Computed values

| crystal | symmetry | system | functional | remark | result |
|---|---|---|---|---|---|
| MgPb2SeTe2 | Immm | - | HSE06 | - | mean electron mass 0.24 electron masses |
| Ti4Ru2NiAl9 | P4mm | +1% uniaxial strain along [001] | PBEsol | - | volume 14.6 Å³ per atom |
| YRu2P2 (yttrium ruthenium phosphide) | P4/nmm | - | OFR2 | doubtful: it includes the strain energy of another functional's geometry | energy of formation -0.97 eV per atom |
| TiCoNiAl intermetallic | P4_222 | - | HSE06 | doubtful: it includes the strain energy of another functional's geometry | energy relative to the F-43m order 353.3 meV/atom |
| CaZn intermetallic | Pm-3m | - | TM | - | density of states within about 0.2 eV of the Fermi level 0.664 states/eV per atom; mean Fermi velocity 6.416 10⁵ m/s |
| As2BaHfO8 | C2/m | - | r2SCAN0 | - | calculated smallest direct gap 7.278 eV |
| SrLuFe2O5 (strontium lutetium iron oxide) | P4/mmm | - | PBEsol+DMFT | - | largest lasting moment of a d shell in the paramagnet 4.088 μB; largest instantaneous moment of a d shell 4.153 μB |
| Cl4Hf2SeTe3 | Cm | same cell size and shape as Hf2Te3SCl4 | HSE06+D3 | - | calculated band gap 1.02 eV |
| LaLu2TaO7 (lanthanum lutetium tantalum oxide) | Cmcm | (001)-plane biaxial strain: -0.75% | PBEsol | - | onset of strong absorption (10 per μm) 4.221 eV; reflectance at 589 nm 15.93 %; refractive index at 589 nm 2.329; extinction coefficient at 589 nm 0.000; refractive index at 193 nm 2.261; extinction coefficient at 193 nm 1.071 |
| KZnCoH6 | P312 | - | HSEsol | - | calculated band gap 3.05 eV |
| Bi2Ge3Se6 | R3m | P = 0.5 GPa | rev-vdW-DF2 | - | volume 25.4 Å³ per atom |
| RbVN2 | Fd-3m | on the lattice of CsVN2 | r2SCAN | - | shear modulus (Hill average) 40.72 GPa; Young's modulus (Hill average) 107.9 GPa; elastic constant C11 137.4 GPa; elastic constant C12 85.23 GPa; elastic constant C44 54.88 GPa |